monoclinic GeH4 (space group C2/c, No. 15) / DFT (r2SCAN) (remark: doubtful: it includes the strain energy of another functional's geometry) / relative energy vs. the P212121 polymorph 153.0 meV/atom
TeS2 (space group P-3m1) / PET-OMat-S (machine-learned potential) (remark: doubtful: it includes the strain energy of another functional's geometry) / relative energy vs. the P212121 polymorph -74.54 meV/atom